Calculated properties

[AM05] Sc7Cl10 [C2/m]: near-Fermi-level density of states (DOS, window half-width ≈ 0.4 eV) = 0.563 states/eV per atom
[rev-vdW-DF2] 2H-NbS2, neutral Nb vacancy defect, calculated in a cell of 24 atoms: near-Fermi-level density of states (DOS, window half-width ≈ 0.4 eV) = 0.629 states/eV per atom
[WC] Ta5Ge3 [Fmmm], neutral Ta vacancy (11-fold site), 32-atom cell (remark: doubtful: the average over energy may be far from the value at the Fermi level itself, and can even change the other way): near-Fermi-level density of states (DOS, window half-width ≈ 0.4 eV) = 0.373 states/eV per atom
[DFT-PBEsol] Ni1 O2 Sr1 [Cmcm, #63], Fe on the Ni site, Fe doping level: 12.5%: near-Fermi-level density of states (DOS, window half-width ≈ 0.4 eV) = 0.380 states/eV per atom, spin polarization around the Fermi energy = -18.80 %, cell spin magnetic moment = 5.43 μ_B, largest on-site spin moment = 2.343 μ_B
[DFT-r2SCAN] Cu9 Ni1 [P-6m2, #187]: near-Fermi-level density of states (DOS, window half-width ≈ 0.4 eV) = 0.417 states/eV per atom, spin polarization around the Fermi energy = -14.67 %, largest on-site spin moment = 0.308 μ_B
[DFT (LDA)] C1 Ge1 Si2 [P-4m2, #115], neutral Ge-on-Si antisite defect, (001) biaxial strain ε = -1% (indexed on the ordered crystal's axes), 32 atoms per cell: near-Fermi-level density of states (DOS, window half-width ≈ 0.4 eV) = 0.141 states/eV per atom
[DFT-PBEsol] N1 Zr1 [P6_3/mmc, #194], Nb on the Zr site, 1 out of 18: near-Fermi-level density of states (DOS, window half-width ≈ 0.4 eV) = 0.272 states/eV per atom
[DFT-r2SCAN] Nb1 P1 S1 [Immm, #71] (remark: doubtful): near-Fermi-level density of states (DOS, window half-width ≈ 0.4 eV) = 0.479 states/eV per atom